Computed values

Formula & System & Theory & Remark & Isotropic ²⁷Al HFCC [MHz] & ²⁷Al anisotropic hyperfine constant b (A∥ = a + 2b) [MHz] \\
\hline
θ-alumina & aluminum monovacancy complexed with hydrogen at an interstitial site, charge 0, spin 1, on the Al site with 4 O at a mean 1.77 Å, about C1 symmetry, nucleus: Al with 6 O at 1.85 to 2.02 Å, 1.9 Å from the atom with the most spin, mean of 2 alike & DD-PBE0 on HSE06 geometries & the isotropic part lacks core polarization & -12.1 & 0.58 \\
AlN (aluminum nitride) & aluminum-site gallium complexed with aluminum-site hafnium, charge 0, spin 1/2, about C1 symmetry, nucleus: Al with 4 N at 1.90 to 1.92 Å, 2.98 Å from the atom with the most spin & r²SCAN on HSE06 geometries & the isotropic part lacks core polarization & 10.1 & 7.97 \\